formula; space group; theory; atomic volume [A^3/atom]
orthorhombic PdCo3; Pmmm; MACE-MPA-0 (machine-learned potential); 12.2
orthorhombic Al3PAsSb; Imm2; PBE; 24.6